{"formula": "ordered Hf₀.₅Ti₀.₅MnIrAl", "sg": "P-4m2, no. 115", "case": "193Ir Mössbauer spectrum", "xc": "DFT (r2SCAN)", "isomer shift against Ir metal (Ir) [mm/s]": 0.93}
{"formula": "Y₅Ir₂Ga", "sg": "I4/mcm, no. 140", "case": "193Ir Mössbauer spectrum", "xc": "DFT (r2SCAN)", "isomer shift against Ir metal (Ir) [mm/s]": 2.47}